Calculated properties

| formula | symmetry | system | method | phonon frequency below which 50% of the heat is carried for a grain size of 100 nm [cm-1] | phonon frequency below which 90% of the heat is carried for a grain size of 100 nm [cm-1] |
|---|---|---|---|---|---|
| triclinic Au<sub>2</sub>BaSiSe<sub>3</sub>S | P1 | at 600 K | r2SCAN+rVV10 | 28 | 72 |